A Si dangling bond (backed by three Si, a centre of the Pb family) near the interface of SiO2 on Si0.75Ge0.25(110) pseudomorphic to Si (0.7 Å into the Si0.75Ge0.25 from interface 2, total charge 0, reaction: Si• + H2O → Si-OH + H) was studied in r2SCAN + harmonic transition-state theory (remark: one path at one site in one model; the bonds that change differ from those named; the released atom ends up bonded, not free; the products have a lower arrangement; only H's modes are counted; no tunnelling; not checked against measurements), where its reverse H/D kinetic isotope effect at 125 °C equals 2.1 and its reverse H/D kinetic isotope effect at 400 °C equals 1.7.